Q: What does r²SCAN give for Al<sub>16</sub>Ir<sub>7</sub>Ca<sub>6</sub> (Fm-3m)?
A: The field gradient Vzz (Ca) is 4.22 ×10²¹ V/m², the field gradient's asymmetry (Ca) is 0.00, the quadrupole coupling size (Ca) is 4.16 MHz and the highest NQR line (Ca) is 0.891 MHz.

Q: What does r²SCAN give for barytocalcite barium calcium carbonate?
A: The field gradient Vzz (Ba) is 5.34 ×10²¹ V/m², the field gradient's asymmetry (Ba) is 0.84, the quadrupole coupling size (Ba) is 30.5 MHz, the highest NQR line (Ba) is 16.9 MHz, the field gradient Vzz (Ca) is 1.00 ×10²¹ V/m² and the field gradient's asymmetry (Ca) is 0.34.